Calculated properties

crystal  case  theory  remark  result
the reaction CH3CCH* → CH3CC* + H* on Al-terminated D023-ZrAl3(110)  -  r2SCAN+rVV10//rev-vdW-DF2  the same calculation in rev-vdW-DF2 missed its lab check  E<sub>a</sub> from the adsorbed reactant 1.94 eV; E<sub>TS</sub> relative to the gas-phase reactant -0.65 eV
formation of CH<sub>3</sub>C(CH<sub>3</sub>)OH* and H* from CH<sub>3</sub>CH(CH<sub>3</sub>)OH* on the Ir(111) slab with Cp preadsorbed at a surface density of 1.9 nm⁻²  in-plane cell area 1.61 nm²  rev-vdW-DF2  this method missed its lab check on clean surfaces' barriers; the layer has a lower arrangement that the search missed  E<sub>a</sub> from the adsorbed reactant 0.79 eV